{"formula": "Zr₂S₃", "sg": "No. 12", "case": "neutral Zr-site vacancy (V_{Zr}) (site 1 of 3), 30-site supercell", "xc": "HSE12", "density of states N(E) averaged over approximately EF ± 0.4 eV [states/eV per atom]": 0.289}
{"formula": "Ruddlesden-Popper Ba₂ZrO₄(100) surface", "case": "6.3 Å thick layer", "xc": "WC", "remark": "doubtful: it includes the strain energy of another functional's geometry", "E_surf [J/m^2]": 1.08}
{"formula": "In2Al", "sg": "C2/c", "case": "(001) surface, 13.3 Å film", "xc": "DFT (PBEsol)", "calculated band gap [eV]": 0.00}
{"formula": "NbAuAl", "sg": "P-6m2", "case": "(11-20) surface, 13.1 Å film", "xc": "SevenNet-l3i5 (machine-learned potential)", "E_surf [J/m^2]": 1.24}
{"formula": "ordered YTa₀.₅Nb₀.₅O₄", "sg": "No. 8", "case": "Ta-site Mo (Mo_{Ta}), site fraction 1/4", "xc": "DSH", "calculated occupied-unoccupied gap [eV]": 3.808, "M_tot per cell [Bohr magnetons]": 1, "maximum local spin moment [Bohr magnetons]": 0.543}
{"formula": "TaPt₂Ni", "sg": "No. 59", "xc": "DFT (PBEsol)", "density of states N(E) averaged over approximately EF ± 0.4 eV [states/eV per atom]": 0.549}
{"formula": "Ca₃ZrPd₄(110) surface", "sg": "No. 123", "case": "4.8 Å thick layer", "xc": "HISS", "calculated band gap [eV]": 0.00}
{"formula": "Zr₈C₅N₃", "sg": "No. 166", "xc": "WC", "density of states N(E) averaged over approximately EF ± 0.4 eV [states/eV per atom]": 0.246}
{"formula": "Ta₄N₅(100) surface", "sg": "No. 87", "case": "6.8 Å thick layer", "xc": "MACE-MPA-0 (machine-learned potential)", "E_surf [J/m^2]": 1.90}
{"formula": "fcc platinum", "case": "Fe at a substitutional site (Fe_{Pt}), site fraction 1/27", "xc": "vdW-DF2", "spin polarization P close to the Fermi level [%]": -7.08, "maximum local spin moment [Bohr magnetons]": 3.301}
{"formula": "Cd2GeAs4", "sg": "Pnma", "case": "Ta substituting for Cd, 1 in 8", "xc": "DFT (r2SCAN)", "remark": "doubtful", "substitution energy E_sub [eV]": 1.70}
{"formula": "MgNi₂In₄(101̄1) surface", "sg": "No. 166", "case": "3.7 Å thick layer", "xc": "hybrid DFT (HSE06)", "E_vac − EF [eV]": 3.99}
{"formula": "BaNiCu₂", "sg": "No. 166", "case": "Cu-site Pd (Pd_{Cu}), site fraction 1/16", "xc": "vdW-DF2", "density of states N(E) averaged over approximately EF ± 0.4 eV [states/eV per atom]": 0.623}
{"formula": "La₃Pt₂NiIn₃(101̄0) surface", "sg": "No. 189", "case": "13.1 Å thick layer", "xc": "HISS", "remark": "doubtful: it includes the strain energy of another functional's geometry", "E_surf [J/m^2]": 1.21}
{"formula": "Pt₂Ni(001) surface", "sg": "No. 141", "case": "22.8 Å thick layer", "xc": "vdW-DF-C09", "density of states N(E) averaged over approximately EF ± 0.2 eV [states/eV per atom]": 1.604, "spin polarization P close to the Fermi level [%]": -47.17, "maximum local spin moment [Bohr magnetons]": 0.815}
{"formula": "ScRu₄Sn₆(001) surface", "sg": "No. 121", "case": "9.8 Å thick layer", "xc": "DFT (PBEsol)", "E_vac − EF [eV]": 4.71}
{"formula": "MgCu₂In", "sg": "No. 225", "xc": "DFT (PBEsol)", "remark": "without LO-TO splitting", "highest phonon wavenumber at q = 0 (without LO–TO splitting) [cm^-1]": 250}
{"formula": "MgZr3Rh4", "sg": "R-3m", "xc": "r2SCAN+D3(BJ)-ATM", "density of states N(E) averaged over approximately EF ± 0.2 eV [states/eV per atom]": 0.775}
{"formula": "MgCdCoAs₂O₈", "sg": "No. 1", "xc": "PBEsol+DMFT", "calculated band gap [eV]": 2.63}
{"formula": "Mg₂AgInSe₄(010) surface", "sg": "No. 8", "case": "6.4 Å thick layer", "xc": "BLYP", "VBM depth below vacuum [eV]": 4.80}
{"formula": "V3RuRh4", "sg": "Amm2", "case": "Ti substituting for V (site 1 of 3), 1 in 12", "xc": "hybrid DFT (HSE06)", "remark": "doubtful: the cells may be in different spin or electronic states, so their differences needn't come from the stated change", "density of states N(E) averaged over approximately EF ± 0.4 eV [states/eV per atom]": 0.473, "M_tot per cell [Bohr magnetons]": 14.28}
{"formula": "BaAs₃(010) surface", "sg": "No. 14", "case": "15.7 Å thick layer", "xc": "hybrid DFT (HSE06)", "calculated band gap [eV]": 0.00}
{"formula": "Mg₁₃Ag₂", "sg": "No. 2", "xc": "HSE03", "density of states N(E) averaged over approximately EF ± 0.4 eV [states/eV per atom]": 0.325}
{"formula": "Pa₃P₄", "sg": "No. 220", "case": "P-site As (As_{P}), site fraction 1/16", "xc": "hybrid DFT (HSE06)", "density of states N(E) averaged over approximately EF ± 0.4 eV [states/eV per atom]": 0.780}
{"formula": "MnBiSe2Br", "case": "(001) film, about 13 Å thick, with Sb for the outermost Bi", "xc": "DFT-LDA", "E_vac − EF [eV]": 4.41}
{"formula": "Nb₂Si(101) surface", "sg": "No. 140", "case": "3.9 Å thick layer", "xc": "hybrid DFT (HSE06)", "calculated band gap [eV]": 0.00}
{"formula": "PbCdSnS3", "sg": "P3m1", "xc": "hybrid DFT (HSE06)", "a [Å]": 4.072, "length of lattice vector c [Å]": 9.928, "density [g/cm3]": 6.227, "mean nearest-neighbor separation [Å]": 2.839, "closest atom–atom distance [Å]": 2.753}
{"formula": "AcFBrI", "case": "F-site S (S_{F}) in a sheet, site fraction 1/9", "xc": "DFT (r2SCAN)", "calculated max. energy gap near EF [eV]": 2.906, "calculated occupied-unoccupied gap [eV]": 0.956}
{"formula": "Ca₂Rh₂Sb(100) surface", "sg": "No. 15", "case": "14.4 Å thick layer", "xc": "hybrid DFT (HSE06)", "calculated band gap [eV]": 0.00}
{"formula": "CoNi₃Cu₂", "sg": "No. 164", "xc": "DFT (r2SCAN)", "second-order elastic constant C13 [GPa]": 108.6, "second-order elastic constant C33 [GPa]": 349.9, "second-order elastic constant C44 [GPa]": 64.82, "maximum local spin moment [Bohr magnetons]": 2.073, "Poisson's ratio νH in the Hill approximation": 0.320, "longitudinal wave velocity of the polycrystalline aggregate [km/s]": 5.730}
{"formula": "TiTa₂W₈(001) surface", "sg": "No. 12", "case": "13.7 Å thick layer", "xc": "EAM (force field)", "E_surf [J/m^2]": 2.90}
{"formula": "Ga8PAs7", "sg": "Pmm2", "case": "neutral As-on-Ga antisite (site 5 of 5), 32-atom cell, from the pure elements", "xc": "r2SCAN+D4", "remark": "doubtful: it includes the strain energy of another functional's geometry", "formation energy E_f [eV]": 2.52}